Simulation summary

Within ωB97M-V/SMD//B3LYP-D4, the wet-etch step in which aqueous OH⁻ breaks the Si-H bond of the silicon model cluster SiH(SiH<sub>3</sub>)F-H (3 added explicit waters, c(etchant) = 1 mol/L, along the associative path) (remark: this method missed its lab check; no saddle was found, so a constrained structure stands in for it) is found to have an E<sub>elec</sub> rel. to isolated reactants (TS1, Si-O formation/H transfer) of -21.0 kJ/mol and an electronic energy of TS2 (Si-H bond cleavage) relative to the separated reactants of -26.9 kJ/mol. the Si–N bond-breaking reaction between H<sub>2</sub>PO<sub>4</sub>⁻ and a cluster mimicking silicon nitride (Si(NH<sub>2</sub>)F<sub>2</sub>-N(SiH<sub>3</sub>)<sub>2</sub>) under aqueous conditions (3 added explicit waters, c(etchant) = 1 mol/L, along the associative path) was studied in ωB97M-V/SMD//B3LYP-D4 (remark: this method missed its lab check; no saddle was found, so a constrained structure stands in for it), where its electronic energy of the first transition state (Si-O bond formation) relative to the separated reactants equals -30.3 kJ/mol. the solution-phase oxidation by HO<sub>2</sub>⁻ of the Si–Ge linkage in SiF<sub>3</sub>–Ge(GeH<sub>3</sub>)<sub>3</sub> (a cluster mimicking SiGe, with water as solvent) (multistep oxidation in 1 M etchant with 3 extra explicit solvent waters) was studied in ωB97M-V/SMD//B3LYP-D4 (remark: this method missed its lab check; no saddle was found, so a constrained structure stands in for it), where its electronic energy of the first transition state (Si-O bond formation) relative to the separated reactants equals -31.5 kJ/mol. Ge–O bond cleavage in the germanium silicate cluster model GeF<sub>3</sub>–OSi(OH)<sub>3</sub> by HF with H<sub>3</sub>O⁺ in aqueous solution (with 3 extra water molecules treated explicitly, 1 mol L⁻¹ preassembled etchant, via an associative pathway) was studied in ωB97M-V/SMD//B3LYP-D4 (remark: this method missed its lab check; no saddle was found, so a constrained structure stands in for it), where its E<sub>elec</sub> rel. to isolated reactants (TS1, Ge-F formation/H transfer) equals -45.6 kJ/mol. Within ωB97M-V/SMD//B3LYP-D4, aqueous Si–N cleavage of the SiF<sub>3</sub>-NHSiH<sub>3</sub> cluster model of SiN_x with water as the reactant and H<sub>2</sub>SO<sub>4</sub> as the promoter (with 3 extra water molecules treated explicitly, 1 mol L⁻¹ preassembled etchant, via an associative pathway) (remark: this method missed its lab check; no saddle was found, so a constrained structure stands in for it) is found to have an E<sub>elec</sub> rel. to isolated reactants (TS1, Si-O formation/H transfer) of -27.4 kJ/mol and an E<sub>el</sub>(TS5, Si–N cleavage) − E<sub>el</sub>(separated reactants) of -38.3 kJ/mol.